DFT results

| compound | space group | case | method | remark | result |
|---|---|---|---|---|---|
| amorphous indium gallium zinc oxide with an atomic ratio of In:Ga:Zn = 5:1:3 | - | In atom (bonded to 5 O at 2.05 to 2.20 Å), defect-free, melt-quenched sample 3 | HSE06 on r2SCAN geometries | such values missed their lab check, which had only other elements; a learned potential made the glass | ¹¹⁵In NMR quadrupolar coupling parameter C_Q -125 MHz |
| SiH3OC(CH3)(CHC(CH3)(O)) adsorbed on the Co (0001) facet | - | - | r2SCAN+rVV10//rev-vdW-DF2 | the same calculation in rev-vdW-DF2 missed its lab check on binding energies; a lower, chelated state may have been missed; some starts fell apart, so it may be short-lived | adsorption Gibbs free energy ΔG_ads(T, p) at T = 200 °C and p = 10 Pa, harmonic approximation 0.10 eV; adsorption Gibbs free energy ΔG_ads(T, p) at T = 300 °C and p = 10 Pa, harmonic approximation 0.36 eV; adsorption Gibbs free energy ΔG_ads(T, p) at T = 400 °C and p = 10 Pa, harmonic approximation 0.62 eV |
| gas-phase dissociation phenol → C6H5O (SMILES Oc1[c]cccc1) + H | - | - | B2GP-PLYP-D3(BJ)//ωB97X-D3(BJ) | not checked against measurements | BDE(0 K) 4.77 eV |
| NO on suspended monolayer hexagonal BN | - | non-dissociative adsorption, θ = 0.74 nm⁻² | RPBE-D3//r2SCAN+rVV10 | not checked against measurements | adsorption energy E_ads (negative = exothermic) -0.13 eV |
| In2O3 (amorphous) | - | O atom (bonded to 3 In; 3.71 Å from the defect) at interstitial H (charge +1; as a hydroxyl; nearest metals In at 2.7 Å, In at 2.7 Å, In at 2.7 Å, In at 2.8 Å and In at 2.9 Å) | DFT (r2SCAN) | not checked against measurements; a learned potential made the glass; without the cell's charged background, about 0.2 eV higher per unit of positive charge; with the core hole its sign may differ | O 1s binding energy shift in the initial-state approximation, relative to the O mean in the pristine film 0.02 eV; O 1s binding energy shift without final-state effects, relative to the same atom in the absence of the defect 0.01 eV |
| interstitial H at the (211) twin boundary in C11b MoSi2 | - | one impurity atom per 0.85 nm² | RPBE | not checked against measurements | change in Griffith work of interfacial separation per solute atom (Rice-Wang, negative if embrittling), solute kept at the site where cleavage finds it -0.89 eV |
| CH3N(CH)N on Pt(111) | - | - | rev-vdW-DF2 | - | shortest interfacial C–Pt bond, adsorbate C to surface Pt 2.06 Å; shortest interfacial N–Pt bond, adsorbate N to surface Pt 1.94 Å; longest C–H bond in the adsorbed species 1.10 Å; longest C–N bond in the adsorbed species 1.47 Å; N–N bond length in the adsorbate 1.27 Å |
| 5-fold site of α-AlF3(01-12) | - | reaction Al* + F* + H(Me2amd)(g) → Al(Me2amd)* + HF(g) (Me2amd = N,N'-dimethylacetamidinate) at a top Al atom (originally bonded to 5 F), A = 1.92 nm² per surface cell | r2SCAN+rVV10 | not checked against measurements | reaction energy of the ligand's uptake -0.99 eV |
| interstitial hydrogen near the interface between amorphous HfO2 and the underlying amorphous In2O3 | - | amorphous In2O3 layer, 6.8 Å away from interface 2, bonded to 1 oxygen when the charge is +1 and to 2 indium when it is -1 | TASK | one site in one model; shallow levels aren't counted | stable charge q between the valence and conduction band edges of a-In2O3 1 e |
| gas-phase dissociation i-C3F7CN → CF3CF(CF2)CN + F | - | parent molecule: heptafluoroisobutyronitrile | r2SCAN-D4//ωB97X-D3(BJ) | not checked against measurements | BDE(0 K) 5.13 eV |
| gaseous AsH2(NEt2) | - | name: (diethylamino)arsine | binary-encounter-Bethe (BEB) theory on Hartree-Fock orbitals with an ωB97M-V threshold | not checked against measurements | Maxwellian-averaged ionization rate coefficient at an electron temperature of 2 eV 5.8e-16 m³/s; Maxwellian-averaged ionization rate coefficient at an electron temperature of 3 eV 4.1e-15 m³/s; Maxwellian-averaged ionization rate coefficient at an electron temperature of 5 eV 2.4e-14 m³/s; Maxwellian-averaged ionization rate coefficient at an electron temperature of 10 eV 1.2e-13 m³/s |
| slab model of the orthorhombic Pca21 Hf0.5Zr0.5O2 (010) surface (free-standing, 2 cation layers) | - | polar axis: c, ordering: alternate Hf and Zr planes, adsorbate loading per face: 2 H2O per 27 Å² | PBEsol on r2SCAN+rVV10 geometries | the same calculation in r2SCAN+rVV10 missed its lab check; rough, as the bare film leaves this phase | binding energy per adsorbed H2O relative to the pristine film (negative for favorable binding) -1.434 eV |
| the reaction WO3* → WO2* + O* on W(110) | - | - | harmonic transition-state theory on RPBE//rev-vdW-DF2 | - | log10 k_fwd (s⁻¹) at 200 °C 2.2; log10 k_fwd (s⁻¹) at 300 °C 3.9; log10 k_fwd (s⁻¹) at 400 °C 5.1; log10(k_rev/s⁻¹) at 300 °C, per site at unit coverages -2.7; log10 of the reactive sticking coefficient at 300 °C 0.0 |
| amorphous TiO2 surface with an OH density of 4.1 nm⁻² | - | reaction BuPO3H2 → O2P(OH)Bu* + H* (by O-H scission; BuPO3H2 = butylphosphonic acid), slab cell with a surface area of 1.46 nm² | r2SCAN+rVV10 | one patch of a glass that a learned potential made | atoms-in-molecules (AIM) charge of the reacting Ti atom at the transition state 2.29 e; atoms-in-molecules (AIM) charge of the reacting H atom at the transition state 0.65 e |
| indium gallium zinc oxide | R3m | phosphorus-for-zinc substitution, ordered host, defect charge +3, defect density 1E20/cm³, carrier scattering of phonons omitted, direction-averaged | HSE06 (partly with r2SCAN force constants) + T-matrix and Boltzmann transport | the same calculation in r2SCAN missed its lab check on dopants that give free carriers; the defect's scattering is probably a little low; the real, disordered material conducts heat much less well | phonon thermal conductivity kph at room temperature for a Casimir length of 20 nm 4.35 W m⁻¹ K⁻¹; phonon thermal conductivity kph at room temperature for a Casimir length of 100 nm 6.80 W m⁻¹ K⁻¹; phonon thermal conductivity kph at room temperature for a Casimir length of 1000 nm 11.1 W m⁻¹ K⁻¹ |
| reaction Ir(cyclo[CCH2CH2CHCHCH2CH2CH])(EtCp)* → Ir(EtCp)* + cyclo[CCH2CH2CHCHCH2CH2CH]* on Ir(111) | - | - | harmonic transition-state theory on optB88-vdW//rev-vdW-DF2 | the same calculation in rev-vdW-DF2 missed its lab check on barriers; no saddle was found on the path | log10 k_fwd (s⁻¹) at 200 °C 0.7; log10 k_fwd (s⁻¹) at 300 °C 3.1; log10 k_fwd (s⁻¹) at 400 °C 4.9; log10(k_rev/s⁻¹) at 300 °C, per site at unit coverages 1.6 |
| gaseous GeMe2(NH2)2 | - | name: diaminodimethylgermane | ωB97X-D3(BJ) | - | zero-point energy correction 3.402 eV |
| interstitial H near the amorphous-SiO2-on-amorphous-InGaZnO4 interface (model 2) | - | amorphous SiO2 layer, 0.4 Å away from interface 2, bonded to 1 oxygen when the charge is +1 and to 1 zinc when it is -1 | TASK | one site in one model; shallow levels aren't counted; its depth differs with its charge | stable charge state at the VBM of amorphous InGaZnO4 1 e; stable defect charge for the Fermi level at the bottom of the conduction band of amorphous InGaZnO4 -1 e |
| gaseous TaH2Cl3⁻ | - | doublet, anion of: trichlorodihydridotantalum | ωB97X-D3(BJ) | - | maximum Cl–Ta–H valence angle 121 °; bond angle ∠(H–Ta–H) 119 ° |
| dissociation step Mo(OH)Cl4(ad) → MoCl4(ad) + OH(ad) on β-Mo2N(001) with mixed Mo/N termination | - | - | rev-vdW-DF2 | - | transition-state Mo–O bond length for the bond being broken 2.57 Å; imaginary frequency of the transition state (magnitude, rigid slab) 169 cm⁻¹; net charge on the adsorbate at the saddle point (Bader partitioning) -1.51 e; zero-point energy correction to the forward activation energy -0.02 eV |
| Ge_S point defect in suspended monolayer 2H-MoS2 | - | - | hybrid DFT (HSE06) | - | equilibrium charge state at midgap 0.00 e; maximum stable defect charge q_max 1 e; lower limit of the stable charge-state range -1 e |
| the gas-phase dissociative ionization e⁻ + TaO → Ta⁺ + O + 2 e⁻ | - | - | B2GP-PLYP-D3(BJ)//ωB97X-D3(BJ) | not checked against measurements; an atom's spin-orbit lowering may be too small | 0 K thermochemical threshold energy 15.67 eV |
| TiN(001)/m-HfO2(010)/TiN(001) stack with 7.5 extra O atoms per nm² | - | O atom (bonded to 1 Al at 1.87 Å and 3 Hf at 2.18 to 2.21 Å; bonded to the added Al; 4.4 Å into the monoclinic HfO2(010) from the electrode's outer plane) at Al on Hf's site (3.4 Å into the monoclinic HfO2(010) from the electrode's outer plane) in a stack | LAK ΔSCF on r2SCAN geometries | atoms' shifts narrowly missed their lab check; one small model of the interface; the oxide's binding energies are probably too high | XPS binding energy of O 1s with respect to the Fermi level, calibrated to a single experimental line 531.06 eV |
| anosovite-type tantalum(V) nitride | - | iron-for-tantalum substitution, 4c site, 6-fold coordinated by nitrogen, average site–N distance 2.08 Å | hybrid DFT (HSE06) | a charge may not be stable; less sure for a partly filled d or f shell; this method missed its lab check | (2-/3-) thermodynamic transition level above the valence band edge 1.98 eV; (2-/3-) thermodynamic transition level below the conduction band edge 0.30 eV |
| protonolysis reaction Rh(CH2CHCH2)3(g) + N2H4(g) → Rh(CH2CHCH2)2(NH2NH)(g) + CH3CHCH2(g) | - | - | r2SCAN-D4//ωB97X-D3(BJ) | the same calculation in ωB97M-V missed its lab check on transition metals' reaction enthalpies | ΔH of reaction at 298 K 7.4 kJ mol⁻¹ |
| neutral Cr atom interacting with a neutral Tc atom in vacuum | - | b = 0 trajectory on the lowest electronic state found, as a function of relative translational energy | scalar-relativistic LDA | not checked against measurements | distance of closest approach at 1000 eV 0.591 Å; distance of closest approach at 3000 eV 0.4097 Å |
| gas-phase dissociation As(vinyl) → As + C2H3 | - | - | B2GP-PLYP-D3(BJ)//ωB97X-D3(BJ) | not checked against measurements | BDE(0 K) 2.83 eV |
| bare Ru(0001) | - | reaction [C5H6O2]H* + Ta(NMe2)5 → [C5H6O2]Ta(NMe2)4* + HNMe2 (Ta(NMe2)5 = pentakis(dimethylamido)tantalum) at a full inhibitor layer of acetylacetone (enol) (bound by Hacac → C5H7O2* + ½ H2; 2.5 per nm²), 1.57 nm² cell, gas at 10 Pa | transition-state theory on r2SCAN+rVV10 | not checked against measurements; from a constrained structure, not a true saddle; with estimated vibrations | log10(net TOF / s⁻¹) at 150 °C, without competing reactions -5.7; log10(net TOF / s⁻¹) at 250 °C, without competing reactions -5.9; log10(net TOF / s⁻¹) at 350 °C, without competing reactions -6.0 |
| the gas-phase dissociative ionization e⁻ + Si(CH2Ph)Cl3 → Si(CH2Ph)Cl2 + Cl⁺ + 2 e⁻ | - | - | PBE0-D3(BJ)//ωB97X-D3(BJ) | not checked against measurements | 0 K thermochemical threshold energy 17.64 eV |
| clean Si(111)-2×2 with adatoms | - | reaction H2O(g) → OH* + H* (dissociative adsorption; OH goes to the Si adatom and H to the Si rest atom) at an adatom and the nearest rest atom (bare Si and bare Si), lateral cell size 1.54 nm² | rev-vdW-DF2//r2SCAN+rVV10 | not checked against measurements | reactant adsorption energy (negative if bound) -0.34 eV; energy of reaction from isolated reactants to product -2.25 eV |
| a-Ga-Zn-O (cation ratio Ga:Zn = 5:1) | - | O atom (bonded to 3 Ga at 1.84 to 1.94 Å) (the highest in coupling of 3 such), defect-free, melt-quenched sample 1 | LAK on r2SCAN geometries | such values missed their lab check; a learned potential made the glass | ¹⁷O QCC (C_Q) 6.34 MHz |
| Bi-substituted anatase TiO2 with 2 Bi on the Ti sublattice and 1 vacancy on the O sublattice per 12 f.u. | - | energetically preferred among sampled configurations, mechanically free, P1 structure, axes a ≤ b of the anatase parent cell | DFT (PBEsol) | not checked against measurements; the anatase cell is partly reconstructed | lattice constant a 3.539 Å; unit cell parameter b 3.667 Å; lattice parameter c 11.277 Å; cell volume per formula unit 36.47 Å^3; largest absolute difference between a cell angle and 90° 4.5 ° |